Relaxed structures from a DFT study of these cases:
- Mo(CO)6 adsorbed on bare NiSi(010), in the setting Pnma, whose b is the shortest axis
- the reaction Mo(CO)6 → MoC5O5* + CO* on bare NiSi(010), in the setting Pnma, whose b is the shortest axis
- the reaction Mo(CO)6 → Mo(CO)5* + CO* on bare NiSi(010), in the setting Pnma, whose b is the shortest axis

They can include metastable forms and reference structures, such as a clean host or a free molecule. Learned potentials proposed many of the starting structures, and made any amorphous part.

A slab (C6MoNi40O6Si40), relaxed in r2SCAN+rVV10 with the first 32 atoms held:
93
Lattice="10.1792 0 0 0 11.0949 0 0 0 27.5" pbc="T T F"
Si 4.181 0.468 6
Si 9.271 0.468 6
Si 1.636 2.305 6
Si 6.726 2.305 6
Ni 5.048 3.819 6
Ni 10.138 3.819 6
Ni 2.504 4.502 6
Ni 7.593 4.502 6
Si 4.181 6.016 6
Si 9.271 6.016 6
Si 1.636 7.853 6
Si 6.726 7.853 6
Ni 5.048 9.367 6
Ni 10.138 9.367 6
Ni 2.504 10.049 6
Ni 7.593 10.049 6
Ni 2.586 1.046 7.674
Ni 7.676 1.046 7.674
Ni 0.041 1.728 7.674
Ni 5.131 1.728 7.674
Si 3.453 3.242 7.674
Si 8.543 3.242 7.674
Si 0.908 5.079 7.674
Si 5.998 5.079 7.674
Ni 2.586 6.593 7.674
Ni 7.676 6.593 7.674
Ni 0.041 7.276 7.674
Ni 5.131 7.276 7.674
Si 3.453 8.79 7.674
Si 8.543 8.79 7.674
Si 0.908 10.626 7.674
Si 5.998 10.626 7.674
Si 4.19 0.358 9.249
Si 9.271 0.358 9.231
Si 1.642 2.442 9.224
Si 6.707 2.419 9.245
Ni 2.494 4.57 9.327
Ni 7.584 4.569 9.349
Ni 7.571 9.985 9.346
Ni 5.016 3.892 9.381
Ni 10.116 3.891 9.358
Si 4.194 6.077 9.382
Si 9.268 6.088 9.41
Si 1.61 7.799 9.362
Si 6.715 7.791 9.395
Ni 5.034 9.301 9.36
Ni 10.12 9.302 9.362
Ni 2.482 9.976 9.374
Ni 2.583 1.07 10.713
Ni 7.677 1.055 10.733
Ni 0.047 1.729 10.738
Ni 5.105 1.73 10.789
Si 8.519 3.181 10.929
Si 0.875 10.7 10.927
Si 5.973 10.691 10.943
Si 3.393 3.247 11.002
Ni 2.587 6.615 11.019
Si 1.007 5.003 11.134
Si 6.025 5.064 11.103
Si 3.461 8.796 11.124
Si 8.596 8.832 11.115
Ni 7.655 6.644 11.18
Ni 0.043 7.219 11.21
Ni 5.105 7.241 11.194
Si 1.727 2.091 12.548
Ni 10.096 3.517 12.522
Ni 5.037 3.609 12.487
Ni 2.442 10.3 12.474
Ni 7.58 10.344 12.499
Si 4.197 0.672 12.591
Si 9.356 0.719 12.609
Si 6.79 2.06 12.579
Ni 7.532 4.254 12.573
Si 9.252 5.649 12.562
Si 6.709 8.218 12.608
Ni 4.976 9.6 12.572
Ni 10.109 9.606 12.582
Si 4.221 5.75 12.746
Si 1.636 8.098 12.685
Ni 2.43 4.306 12.798
C 2.796 5.973 13.927
O 2.116 7.163 13.999
C 4.15 3.478 15.524
O 5.086 2.822 15.605
C 1.267 2.879 15.616
Mo 2.436 4.596 15.653
O 0.612 1.965 15.826
C 0.681 5.644 15.859
O 9.88 6.211 16.014
C 3.534 6.209 16.252
O 4.146 7.096 16.629
C 2.431 4.197 17.629
O 2.445 4.02 18.759

A slab (C6MoNi40O6Si40), relaxed in r2SCAN+rVV10 with the first 32 atoms held:
93
Lattice="10.1792 0 0 0 11.0949 0 0 0 27.5" pbc="T T F"
Si 4.181 0.468 6
Si 9.271 0.468 6
Si 1.636 2.305 6
Si 6.726 2.305 6
Ni 5.048 3.819 6
Ni 10.138 3.819 6
Ni 2.504 4.502 6
Ni 7.593 4.502 6
Si 4.181 6.016 6
Si 9.271 6.016 6
Si 1.636 7.853 6
Si 6.726 7.853 6
Ni 5.048 9.367 6
Ni 10.138 9.367 6
Ni 2.504 10.049 6
Ni 7.593 10.049 6
Ni 2.586 1.046 7.674
Ni 7.676 1.046 7.674
Ni 0.041 1.728 7.674
Ni 5.131 1.728 7.674
Si 3.453 3.242 7.674
Si 8.543 3.242 7.674
Si 0.908 5.079 7.674
Si 5.998 5.079 7.674
Ni 2.586 6.593 7.674
Ni 7.676 6.593 7.674
Ni 0.041 7.276 7.674
Ni 5.131 7.276 7.674
Si 3.453 8.79 7.674
Si 8.543 8.79 7.674
Si 0.908 10.626 7.674
Si 5.998 10.626 7.674
Si 4.148 5.871 9.206
Si 9.279 5.865 9.219
Si 1.659 7.948 9.236
Si 6.738 8.025 9.197
Ni 10.12 9.425 9.315
Ni 2.489 10.096 9.347
Si 9.267 0.546 9.405
Si 4.152 0.558 9.401
Si 1.607 2.235 9.381
Si 6.723 2.226 9.415
Ni 5.033 3.744 9.379
Ni 10.117 3.745 9.38
Ni 2.448 4.429 9.36
Ni 7.582 4.414 9.382
Ni 5.022 9.487 9.401
Ni 7.572 10.154 9.362
Ni 5.142 7.286 10.616
Ni 7.68 6.635 10.681
Ni 0.04 7.263 10.657
Ni 2.592 6.559 10.781
Si 5.998 5.171 10.905
Si 3.417 8.702 10.923
Si 8.531 8.753 10.901
Si 0.881 5.114 11.033
Ni 2.535 1.058 11.104
Si 3.411 3.337 11.14
Si 0.914 10.532 11.11
Ni 7.668 1.109 11.229
Ni 0.026 1.636 11.217
Ni 5.06 1.714 11.199
Si 8.709 3.337 11.215
Si 6.008 10.637 11.189
Si 6.674 2.731 12.512
Ni 4.966 4.122 12.526
Ni 7.613 4.873 12.49
Si 4.395 6.357 12.524
Ni 10.074 8.961 12.541
Ni 4.984 9.069 12.491
Si 1.634 2.624 12.644
Si 9.303 6.46 12.568
Si 1.66 7.526 12.597
Si 6.776 7.572 12.587
Ni 2.399 9.716 12.57
Ni 7.526 9.759 12.58
Si 9.262 0.053 12.659
Si 4.007 0.182 12.682
Ni 10.146 4.202 12.961
Ni 2.454 5.16 12.954
C 2.724 2.066 14.126
O 3.628 1.182 14.211
C 9.396 3.73 14.541
C 2.624 5.581 14.784
Mo 1.676 3.524 15.159
O 8.53 3.437 15.251
O 3.004 6.418 15.494
C 0.879 1.982 16.144
C 3.287 3.348 16.298
C 0.797 4.713 16.605
O 0.438 1.088 16.706
O 4.244 3.227 16.913
O 0.395 5.294 17.499

A slab (C6MoNi40O6Si40), relaxed in r2SCAN+rVV10 with the first 32 atoms held:
93
Lattice="10.1792 0 0 0 11.0949 0 0 0 27.5" pbc="T T F"
Si 4.181 0.468 6
Si 9.271 0.468 6
Si 1.636 2.305 6
Si 6.726 2.305 6
Ni 5.048 3.819 6
Ni 10.138 3.819 6
Ni 2.504 4.502 6
Ni 7.593 4.502 6
Si 4.181 6.016 6
Si 9.271 6.016 6
Si 1.636 7.853 6
Si 6.726 7.853 6
Ni 5.048 9.367 6
Ni 10.138 9.367 6
Ni 2.504 10.049 6
Ni 7.593 10.049 6
Ni 2.586 1.046 7.674
Ni 7.676 1.046 7.674
Ni 0.041 1.728 7.674
Ni 5.131 1.728 7.674
Si 3.453 3.242 7.674
Si 8.543 3.242 7.674
Si 0.908 5.079 7.674
Si 5.998 5.079 7.674
Ni 2.586 6.593 7.674
Ni 7.676 6.593 7.674
Ni 0.041 7.276 7.674
Ni 5.131 7.276 7.674
Si 3.453 8.79 7.674
Si 8.543 8.79 7.674
Si 0.908 10.626 7.674
Si 5.998 10.626 7.674
Si 9.264 5.908 9.238
Ni 10.151 3.767 9.329
Ni 7.56 4.469 9.312
Si 4.159 5.898 9.251
Si 6.746 7.931 9.255
Si 1.641 7.963 9.252
Ni 5.033 9.425 9.336
Ni 7.577 10.087 9.34
Si 4.182 0.549 9.426
Si 9.247 0.512 9.359
Si 1.654 2.237 9.389
Si 6.69 2.245 9.372
Ni 5.033 3.763 9.383
Ni 2.476 4.419 9.413
Ni 10.119 9.444 9.395
Ni 2.491 10.127 9.357
Ni 0.04 7.258 10.748
Ni 5.123 7.268 10.712
Ni 2.547 6.602 10.803
Ni 7.71 6.587 10.829
Si 8.546 3.265 10.949
Si 3.422 8.737 10.924
Si 8.503 8.721 10.941
Si 6.055 5.132 10.974
Ni 7.666 1.058 11.074
Ni 0.022 1.713 11.062
Si 0.818 5.061 11.06
Si 0.908 10.643 11.148
Si 6.031 10.575 11.092
Ni 2.571 1.09 11.204
Si 3.579 3.252 11.158
Ni 5.169 1.665 11.259
Si 1.565 2.729 12.519
Ni 2.575 4.746 12.457
Ni 5 9.072 12.5
Ni 10.055 9.171 12.497
Si 4.178 0.112 12.646
Ni 5.157 4.034 12.618
Si 9.417 6.234 12.604
Si 4.299 6.256 12.564
Si 6.712 7.575 12.639
Si 1.634 7.692 12.58
Ni 2.436 9.834 12.569
Ni 7.494 9.765 12.582
Si 9.13 0.217 12.683
Si 6.991 2.686 12.696
Ni 9.777 3.863 12.754
Ni 7.408 5.293 13.028
C 8.573 2.537 13.813
O 9.108 1.288 14.01
C 6.832 5.216 14.787
C 0.389 5.359 15.243
Mo 8.903 4.153 15.287
O 5.949 5.482 15.493
O 1.374 5.903 15.474
C 7.585 2.827 16.1
C 0.059 2.974 16.148
O 6.931 2.043 16.611
O 0.836 2.275 16.619
C 8.574 5.269 16.949
O 8.359 5.872 17.895

A slab (C6MoNi40O6Si40), relaxed in r2SCAN+rVV10 with the first 32 atoms held:
93
Lattice="10.1792 0 0 0 11.0949 0 0 0 27.5" pbc="T T F"
Si 4.181 0.468 6
Si 9.271 0.468 6
Si 1.636 2.305 6
Si 6.726 2.305 6
Ni 5.048 3.819 6
Ni 10.138 3.819 6
Ni 2.504 4.502 6
Ni 7.593 4.502 6
Si 4.181 6.016 6
Si 9.271 6.016 6
Si 1.636 7.853 6
Si 6.726 7.853 6
Ni 5.048 9.367 6
Ni 10.138 9.367 6
Ni 2.504 10.049 6
Ni 7.593 10.049 6
Ni 2.586 1.046 7.674
Ni 7.676 1.046 7.674
Ni 0.041 1.728 7.674
Ni 5.131 1.728 7.674
Si 3.453 3.242 7.674
Si 8.543 3.242 7.674
Si 0.908 5.079 7.674
Si 5.998 5.079 7.674
Ni 2.586 6.593 7.674
Ni 7.676 6.593 7.674
Ni 0.041 7.276 7.674
Ni 5.131 7.276 7.674
Si 3.453 8.79 7.674
Si 8.543 8.79 7.674
Si 0.908 10.626 7.674
Si 5.998 10.626 7.674
Si 4.146 5.847 9.194
Si 9.27 5.846 9.195
Si 1.654 7.991 9.195
Si 6.738 8.019 9.194
Ni 10.116 9.442 9.314
Si 9.27 0.547 9.399
Si 4.143 0.574 9.412
Si 1.619 2.204 9.407
Si 6.71 2.219 9.413
Ni 5.018 3.732 9.411
Ni 10.121 3.732 9.375
Ni 2.439 4.406 9.361
Ni 7.579 4.401 9.404
Ni 5.019 9.481 9.377
Ni 2.485 10.128 9.363
Ni 7.572 10.151 9.351
Ni 0.044 7.268 10.584
Ni 5.124 7.281 10.584
Ni 2.545 6.574 10.691
Ni 7.688 6.615 10.679
Si 5.979 5.198 10.903
Si 3.396 8.692 10.91
Si 8.53 8.747 10.891
Si 0.806 5.131 11.037
Si 0.935 10.527 11.129
Ni 7.667 1.111 11.214
Ni 0.035 1.611 11.208
Ni 5.016 1.708 11.216
Si 3.338 3.338 11.209
Si 6.067 10.583 11.167
Ni 2.502 1.123 11.262
Si 8.817 3.374 11.253
Si 6.651 2.775 12.377
Si 4.099 0.008 12.522
Ni 4.953 4.165 12.517
Si 4.268 6.406 12.49
Si 9.273 6.704 12.546
Ni 10.104 8.941 12.522
Ni 5.004 8.961 12.472
Si 9.24 0.025 12.608
Ni 7.624 4.919 12.582
Si 1.73 7.48 12.626
Si 6.778 7.512 12.599
Ni 2.41 9.69 12.603
Ni 7.536 9.702 12.61
Si 1.377 2.822 12.702
Ni 2.394 5.022 12.699
Ni 9.965 4.528 13.128
C 8.349 4.368 14.224
O 4 1.559 15.107
C 3.12 2.296 15.061
Mo 1.644 3.68 15.143
O 8.006 4.085 15.298
C 3.132 5.113 15.268
C 0.206 2.254 15.391
C 0.45 5.329 15.523
O 9.608 1.435 15.573
O 3.935 5.842 15.644
O 10.141 6.287 15.92
C 1.836 3.528 17.14
O 1.929 3.413 18.272

A slab (C6MoNi40O6Si40), relaxed in r2SCAN+rVV10 with the first 32 atoms held:
93
Lattice="10.1792 0 0 0 11.0949 0 0 0 27.5" pbc="T T F"
Si 4.181 0.468 6
Si 9.271 0.468 6
Si 1.636 2.305 6
Si 6.726 2.305 6
Ni 5.048 3.819 6
Ni 10.138 3.819 6
Ni 2.504 4.502 6
Ni 7.593 4.502 6
Si 4.181 6.016 6
Si 9.271 6.016 6
Si 1.636 7.853 6
Si 6.726 7.853 6
Ni 5.048 9.367 6
Ni 10.138 9.367 6
Ni 2.504 10.049 6
Ni 7.593 10.049 6
Ni 2.586 1.046 7.674
Ni 7.676 1.046 7.674
Ni 0.041 1.728 7.674
Ni 5.131 1.728 7.674
Si 3.453 3.242 7.674
Si 8.543 3.242 7.674
Si 0.908 5.079 7.674
Si 5.998 5.079 7.674
Ni 2.586 6.593 7.674
Ni 7.676 6.593 7.674
Ni 0.041 7.276 7.674
Ni 5.131 7.276 7.674
Si 3.453 8.79 7.674
Si 8.543 8.79 7.674
Si 0.908 10.626 7.674
Si 5.998 10.626 7.674
Si 1.629 7.959 9.239
Ni 10.122 3.783 9.34
Ni 7.579 4.444 9.336
Si 4.186 5.907 9.253
Si 9.29 5.94 9.257
Si 6.704 7.969 9.252
Ni 10.105 9.398 9.312
Ni 2.517 10.101 9.329
Si 4.199 0.536 9.388
Si 9.234 0.527 9.371
Si 6.726 2.226 9.425
Si 1.613 2.263 9.357
Ni 5.036 3.743 9.357
Ni 2.485 4.426 9.394
Ni 5.021 9.449 9.414
Ni 7.577 10.105 9.384
Ni 7.667 6.6 10.715
Ni 2.585 6.61 10.751
Ni 0.076 7.282 10.832
Ni 5.091 7.267 10.807
Si 0.869 5.148 10.941
Si 5.967 5.131 10.925
Si 0.913 10.604 10.948
Si 8.6 8.737 10.975
Ni 2.566 1.061 11.06
Ni 0.031 1.715 11.072
Si 3.453 3.225 11.145
Si 8.574 3.291 11.091
Si 3.364 8.808 11.06
Ni 5.117 1.685 11.202
Si 6.123 10.619 11.156
Ni 7.714 1.108 11.258
Si 4.108 0.048 12.519
Ni 2.42 4.693 12.495
Ni 7.546 4.792 12.5
Ni 5.119 9.128 12.458
Ni 4.982 4.03 12.568
Ni 10.039 4.102 12.579
Si 4.178 6.172 12.581
Si 9.256 6.291 12.64
Si 1.784 7.638 12.605
Si 6.842 7.617 12.565
Ni 7.7 9.837 12.616
Si 9.536 0.087 12.693
Si 1.496 2.555 12.68
Si 6.725 2.656 12.654
Ni 2.142 10.007 12.755
Ni 9.95 8.573 13.029
C 0.937 0.237 13.811
O 1.472 1.487 14.009
C 9.377 8.638 14.789
C 2.933 8.525 15.246
Mo 1.261 9.719 15.288
O 3.921 7.987 15.477
O 8.496 8.366 15.495
C 10.107 11.04 16.085
C 2.585 10.902 16.161
O 3.358 0.506 16.638
O 9.441 0.728 16.582
C 0.934 8.603 16.951
O 0.719 8 17.897

A slab (C6MoNi40O6Si40), relaxed in r2SCAN+rVV10 with the first 32 atoms held:
93
Lattice="10.1792 0 0 0 11.0949 0 0 0 27.5" pbc="T T F"
Si 4.181 0.468 6
Si 9.271 0.468 6
Si 1.636 2.305 6
Si 6.726 2.305 6
Ni 5.048 3.819 6
Ni 10.138 3.819 6
Ni 2.504 4.502 6
Ni 7.593 4.502 6
Si 4.181 6.016 6
Si 9.271 6.016 6
Si 1.636 7.853 6
Si 6.726 7.853 6
Ni 5.048 9.367 6
Ni 10.138 9.367 6
Ni 2.504 10.049 6
Ni 7.593 10.049 6
Ni 2.586 1.046 7.674
Ni 7.676 1.046 7.674
Ni 0.041 1.728 7.674
Ni 5.131 1.728 7.674
Si 3.453 3.242 7.674
Si 8.543 3.242 7.674
Si 0.908 5.079 7.674
Si 5.998 5.079 7.674
Ni 2.586 6.593 7.674
Ni 7.676 6.593 7.674
Ni 0.041 7.276 7.674
Ni 5.131 7.276 7.674
Si 3.453 8.79 7.674
Si 8.543 8.79 7.674
Si 0.908 10.626 7.674
Si 5.998 10.626 7.674
Si 9.274 5.847 9.211
Si 4.138 5.88 9.224
Si 1.677 7.943 9.246
Si 6.715 8.01 9.186
Si 9.237 0.472 9.299
Ni 5.033 3.75 9.345
Ni 10.131 9.417 9.343
Ni 2.494 10.105 9.349
Si 4.155 0.566 9.415
Si 1.664 2.244 9.38
Si 6.719 2.226 9.411
Ni 10.131 3.743 9.371
Ni 2.457 4.431 9.392
Ni 7.57 4.394 9.432
Ni 5.013 9.47 9.354
Ni 7.55 10.136 9.374
Ni 7.656 6.617 10.64
Ni 0.055 7.257 10.632
Ni 5.117 7.284 10.635
Ni 0.015 1.6 10.942
Si 5.92 5.166 10.943
Ni 2.567 6.559 10.857
Si 3.426 8.739 10.94
Si 8.524 8.72 10.888
Si 0.831 5.133 11.054
Si 0.934 10.564 11.124
Ni 2.558 1.119 11.198
Ni 7.678 1.131 11.238
Ni 5.108 1.713 11.21
Si 3.486 3.327 11.172
Si 6.038 10.604 11.15
Si 8.884 3.407 11.311
Si 6.733 2.827 12.429
Si 1.314 2.69 12.508
Ni 7.597 4.919 12.458
Ni 5.031 9.022 12.508
Ni 10.078 8.989 12.504
Si 4.168 0.136 12.646
Si 9.275 0.141 12.638
Si 4.237 6.479 12.574
Si 9.233 6.661 12.561
Si 6.804 7.559 12.563
Ni 7.558 9.77 12.57
Ni 2.46 9.852 12.578
Ni 4.987 4.232 12.719
Si 1.773 7.7 12.665
Ni 2.495 4.686 12.792
Ni 10.057 4.558 13.105
C 0.471 2.002 14.023
O 9.811 1.02 14.076
C 3.294 4.062 14.463
O 4.456 3.963 14.741
C 9.591 4.954 14.819
Mo 1.368 3.498 15.173
O 8.933 5.438 15.64
C 2.607 2.197 16.019
C 1.756 5.076 16.427
O 3.322 1.423 16.467
C 0.138 2.784 16.617
O 1.91 5.93 17.169
O 9.67 2.344 17.445

A slab (C6MoNi40O6Si40), relaxed in r2SCAN+rVV10 with the first 32 atoms held:
93
Lattice="10.1792 0 0 0 11.0949 0 0 0 27.5" pbc="T T F"
Si 4.181 0.468 6
Si 9.271 0.468 6
Si 1.636 2.305 6
Si 6.726 2.305 6
Ni 5.048 3.819 6
Ni 10.138 3.819 6
Ni 2.503 4.502 6
Ni 7.593 4.502 6
Si 4.181 6.016 6
Si 9.271 6.016 6
Si 1.636 7.853 6
Si 6.726 7.853 6
Ni 5.048 9.367 6
Ni 10.138 9.367 6
Ni 2.503 10.049 6
Ni 7.593 10.049 6
Ni 2.586 1.045 7.674
Ni 7.676 1.045 7.674
Ni 0.041 1.728 7.674
Ni 5.131 1.728 7.674
Si 3.453 3.242 7.674
Si 8.543 3.242 7.674
Si 0.908 5.079 7.674
Si 5.998 5.079 7.674
Ni 2.586 6.593 7.674
Ni 7.676 6.593 7.674
Ni 0.041 7.276 7.674
Ni 5.131 7.276 7.674
Si 3.453 8.79 7.674
Si 8.543 8.79 7.674
Si 0.908 10.626 7.674
Si 5.998 10.626 7.674
Si 4.175 5.84 9.189
Si 9.296 5.892 9.215
Si 1.61 8.008 9.2
Si 6.725 8.023 9.195
Ni 7.578 4.43 9.336
Ni 7.593 10.137 9.344
Si 4.173 0.551 9.397
Si 9.26 0.568 9.408
Si 1.608 2.21 9.407
Si 6.724 2.24 9.385
Ni 5.024 3.719 9.376
Ni 10.121 3.749 9.354
Ni 2.465 4.388 9.382
Ni 5.013 9.463 9.388
Ni 10.094 9.466 9.397
Ni 2.477 10.133 9.372
Ni 2.577 6.594 10.622
Ni 7.68 6.613 10.61
Ni 5.118 7.249 10.627
Ni 0.03 7.301 10.737
Si 5.985 5.148 10.892
Si 0.872 5.152 10.929
Si 3.384 8.691 10.936
Si 8.469 8.739 11.009
Ni 2.548 1.064 11.189
Ni 7.656 1.161 11.196
Ni 0.013 1.658 11.227
Ni 5.118 1.694 11.203
Si 3.44 3.273 11.195
Si 8.615 3.345 11.152
Si 0.955 10.524 11.194
Si 6.21 10.499 11.152
Ni 5.045 8.962 12.438
Si 4.219 11.09 12.389
Ni 2.456 4.904 12.525
Ni 7.558 4.95 12.516
Si 6.744 7.343 12.541
Si 9.098 0.048 12.576
Si 6.705 2.764 12.592
Ni 4.98 4.139 12.569
Ni 10.09 4.145 12.629
Si 4.276 6.336 12.555
Si 9.383 6.339 12.621
Si 1.725 7.403 12.575
Si 1.576 2.634 12.732
Ni 10.119 8.98 12.697
Ni 2.527 9.677 12.808
Ni 7.503 9.571 12.905
Mo 0.819 0.062 14.32
C 2.192 1.623 14.573
C 2.742 9.728 14.638
C 7.02 9.986 14.576
C 9.495 1.254 14.794
C 10.15 9.284 14.76
O 8.654 1.959 15.153
O 3.088 2.092 15.169
O 9.81 8.461 15.506
O 3.317 9.396 15.583
O 6.696 10.26 15.634
C 0.882 0.006 16.292
O 0.888 11.053 17.432

A slab (C6MoNi40O6Si40), relaxed in r2SCAN+rVV10 with the first 32 atoms held:
93
Lattice="10.1792 0 0 0 11.0949 0 0 0 27.5" pbc="T T F"
Si 4.181 0.468 6
Si 9.271 0.468 6
Si 1.636 2.305 6
Si 6.726 2.305 6
Ni 5.048 3.819 6
Ni 10.138 3.819 6
Ni 2.504 4.502 6
Ni 7.593 4.502 6
Si 4.181 6.016 6
Si 9.271 6.016 6
Si 1.636 7.853 6
Si 6.726 7.853 6
Ni 5.048 9.367 6
Ni 10.138 9.367 6
Ni 2.504 10.049 6
Ni 7.593 10.049 6
Ni 2.586 1.046 7.674
Ni 7.676 1.046 7.674
Ni 0.041 1.728 7.674
Ni 5.131 1.728 7.674
Si 3.453 3.242 7.674
Si 8.543 3.242 7.674
Si 0.908 5.079 7.674
Si 5.998 5.079 7.674
Ni 2.586 6.593 7.674
Ni 7.676 6.593 7.674
Ni 0.041 7.276 7.674
Ni 5.131 7.276 7.674
Si 3.453 8.79 7.674
Si 8.543 8.79 7.674
Si 0.908 10.626 7.674
Si 5.998 10.626 7.674
Si 4.188 5.831 9.174
Si 9.276 5.857 9.191
Si 1.619 8.041 9.176
Si 6.716 8.041 9.188
Si 4.179 0.569 9.411
Si 9.253 0.568 9.411
Si 1.615 2.221 9.386
Si 6.727 2.183 9.441
Ni 5.042 3.707 9.357
Ni 10.113 3.727 9.376
Ni 2.472 4.399 9.361
Ni 7.569 4.395 9.354
Ni 5.001 9.477 9.394
Ni 10.095 9.482 9.388
Ni 7.58 10.15 9.356
Ni 2.48 10.152 9.376
Ni 2.578 6.606 10.56
Ni 7.666 6.611 10.582
Ni 0.018 7.292 10.643
Ni 5.106 7.254 10.603
Si 0.869 5.178 10.899
Si 5.967 5.152 10.892
Si 3.359 8.7 10.964
Si 8.473 8.749 10.98
Ni 2.555 1.125 11.164
Ni 0.005 1.65 11.218
Si 3.545 3.325 11.167
Si 8.582 3.308 11.169
Si 1.023 10.507 11.225
Si 6.129 10.517 11.186
Ni 7.673 1.099 11.294
Ni 5.114 1.646 11.256
Si 1.577 2.804 12.49
Ni 7.547 4.949 12.504
Ni 2.481 4.968 12.48
Si 1.685 7.325 12.528
Si 6.784 7.392 12.516
Ni 5.019 8.913 12.466
Si 4.07 11.019 12.451
Si 6.688 2.76 12.641
Ni 4.997 4.201 12.622
Ni 10.057 4.207 12.604
Si 4.294 6.411 12.575
Si 9.335 6.407 12.56
Ni 10.121 8.891 12.592
Si 9.298 11.091 12.715
Ni 7.516 9.638 12.842
Ni 2.422 9.532 12.895
C 6.944 10.042 14.491
Mo 0.717 10.475 14.847
C 2.063 0.905 14.92
C 2.472 9.286 14.969
C 9.454 0.762 15.166
O 2.888 1.668 15.166
C 9.753 8.804 15.261
O 8.73 1.614 15.444
O 3.333 8.741 15.522
O 6.536 10.292 15.526
O 9.19 7.922 15.73
C 0.937 10.473 16.824
O 1.039 10.443 17.962

A slab (C6MoNi40O6Si40), relaxed in r2SCAN+rVV10 with the first 32 atoms held:
93
Lattice="10.1792 0 0 0 11.0949 0 0 0 27.5" pbc="T T F"
Si 4.181 0.468 6
Si 9.271 0.468 6
Si 1.636 2.305 6
Si 6.726 2.305 6
Ni 5.048 3.819 6
Ni 10.138 3.819 6
Ni 2.504 4.502 6
Ni 7.593 4.502 6
Si 4.181 6.016 6
Si 9.271 6.016 6
Si 1.636 7.853 6
Si 6.726 7.853 6
Ni 5.048 9.367 6
Ni 10.138 9.367 6
Ni 2.504 10.049 6
Ni 7.593 10.049 6
Ni 2.586 1.046 7.674
Ni 7.676 1.046 7.674
Ni 0.041 1.728 7.674
Ni 5.131 1.728 7.674
Si 3.453 3.242 7.674
Si 8.543 3.242 7.674
Si 0.908 5.079 7.674
Si 5.998 5.079 7.674
Ni 2.586 6.593 7.674
Ni 7.676 6.593 7.674
Ni 0.041 7.276 7.674
Ni 5.131 7.276 7.674
Si 3.453 8.79 7.674
Si 8.543 8.79 7.674
Si 0.908 10.626 7.674
Si 5.998 10.626 7.674
Si 1.629 7.96 9.238
Ni 10.122 3.782 9.34
Ni 7.578 4.443 9.336
Si 4.185 5.906 9.251
Si 9.291 5.938 9.256
Si 6.705 7.971 9.25
Ni 10.105 9.4 9.312
Ni 2.516 10.101 9.328
Si 4.199 0.536 9.389
Si 9.234 0.529 9.372
Si 6.727 2.225 9.426
Si 1.613 2.262 9.358
Ni 5.036 3.742 9.357
Ni 2.485 4.425 9.395
Ni 5.021 9.45 9.413
Ni 7.578 10.106 9.384
Ni 7.668 6.6 10.712
Ni 2.585 6.611 10.751
Ni 0.075 7.282 10.829
Ni 5.092 7.267 10.801
Si 0.869 5.148 10.942
Si 5.967 5.132 10.924
Si 0.912 10.605 10.947
Si 8.599 8.737 10.974
Ni 2.567 1.061 11.061
Ni 0.032 1.716 11.075
Si 3.453 3.225 11.148
Si 8.577 3.295 11.093
Si 3.364 8.808 11.058
Ni 5.116 1.683 11.204
Si 6.126 10.616 11.159
Ni 7.714 1.11 11.259
Si 4.111 0.043 12.519
Ni 2.422 4.696 12.496
Ni 7.545 4.8 12.501
Ni 5.121 9.121 12.457
Si 6.722 2.664 12.643
Ni 4.98 4.036 12.569
Ni 10.04 4.103 12.583
Si 4.18 6.179 12.579
Si 9.258 6.293 12.641
Si 1.784 7.639 12.605
Si 6.843 7.61 12.566
Ni 7.702 9.834 12.62
Si 9.537 0.087 12.695
Si 1.497 2.555 12.684
Ni 2.142 10.006 12.751
Ni 9.951 8.576 13.027
C 0.943 0.233 13.81
O 1.478 1.484 14.01
C 9.372 8.66 14.786
C 2.913 8.47 15.26
Mo 1.27 9.708 15.284
O 3.882 7.905 15.506
O 8.485 8.402 15.489
C 2.618 10.879 16.137
C 10.144 11.047 16.091
O 3.405 0.476 16.601
O 9.493 0.739 16.602
C 0.926 8.609 16.954
O 0.706 8.018 17.906
